orthorhombic YMgCu10(100) surface in Pmmm, No. 47; r²SCAN; surface energy: 1.5 J/m²
fluorite-type CoSi2(331) surface in Fm-3m, No. 225, no spin; r2SCAN+rVV10; surface energy: 2.1 J/m²
LaSb3Se6 in P21/m, (20-1) surface; r²SCAN (remark: may be polar); surface energy: 0.3 J/m²
hexagonal ZrPdZn(11-20) surface in P6_3/mmc, No. 194; r²SCAN; surface energy: 1.9 J/m²
CaSnO3 in C2/m, (10-1) surface; r²SCAN; surface energy: 0.7 J/m²
cubic CsNbN2(110) surface in Fd-3m, No. 227; r2SCAN+rVV10; surface energy: 1.5 J/m²
monoclinic Fe3Ni6Ga(001) surface in P2_1/m, No. 11; r²SCAN; surface energy: 2.3 J/m²
tetragonal Ni2Pd(118) surface in I4_1/amd, No. 141; r²SCAN; surface energy: 1.8 J/m²